r2SCAN gives In2HfO5 (space group Pnma) a net spin moment of 0.00 μ_B/atom.

r2SCAN+rVV10 gives La3Sb2Te (space group Immm) a net spin moment of 0.00 μ_B/atom.

r2SCAN predicts that Rh3PbBiS2 (space group R-3m) (remark: the magnetic order is undecided) has a net spin moment of 0.08 μ_B/atom.

r2SCAN predicts that BaPbHf2Ge3O12 (space group P2_12_12_1) has a net spin moment of 0.00 μ_B/atom.

r2SCAN gives RuOsIr4Zn2Ga4Ge4 (space group Pnn2) a net spin moment of 0.00 μ_B/atom.

PBEsol predicts that CaAu6Bi2 (space group P-3m1) has a net spin moment of 0.00 μ_B/atom.

r2SCAN+rVV10 predicts that Hg2SbOF6 (space group Fd-3m) has a net spin moment of 0.00 μ_B/atom.

r2SCAN gives Zr3Be2Ge2 (space group Immm) a net spin moment of 0.00 μ_B/atom.

r2SCAN predicts that Ni14O15 (space group I4/m) has a net spin moment of 0.00 μ_B/atom.

PBE0 predicts that NaScTi2O6 (space group R3) has a net spin moment of 0.00 μ_B/atom.

r2SCAN gives NaAg3NiPdO6 (space group R3c) a net spin moment of 0.00 μ_B/atom.

r2SCAN predicts that CrSi2-type WAl2 has a net spin moment of 0.00 μ_B/atom.

r2SCAN predicts that BeGeP2 (space group Pmc2_1) has a net spin moment of 0.00 μ_B/atom.

r2SCAN+rVV10 predicts that Cs2ZnSnS4 (space group C2/c) has a net spin moment of 0.00 μ_B/atom.

r2SCAN+rVV10 gives BiSnTe (space group P4/nmm) a net spin moment of 0.00 μ_B/atom.

r2SCAN+rVV10 predicts that HfIrAs (space group Pnma) has a net spin moment of 0.00 μ_B/atom.

r2SCAN+rVV10 predicts that Tl2SiTe3 (space group P2_1/c) has a net spin moment of 0.00 μ_B/atom.

r2SCAN predicts that PdBr2 (space group Pnnm) has a net spin moment of 0.00 μ_B/atom.

r2SCAN+U gives Li2TiO3 (space group Cmc2_1) a net spin moment of 0.00 μ_B/atom.

r2SCAN+U predicts that NiMn4O5 (space group I4/m) has a net spin moment of 0.00 μ_B/atom.

r2SCAN+U predicts that Cu3Ti3O8 (space group C2/m) has a net spin moment of 0.00 μ_B/atom.

r2SCAN gives ordered Mg0.25Zn0.75O (space group Pmn2_1) a net spin moment of 0.00 μ_B/atom.

r2SCAN predicts that Tl4(TeO3)3 (space group P3_1) has a net spin moment of 0.00 μ_B/atom.

r2SCAN+rVV10 gives Hf2Au3 (space group I4/mmm) a net spin moment of 0.00 μ_B/atom.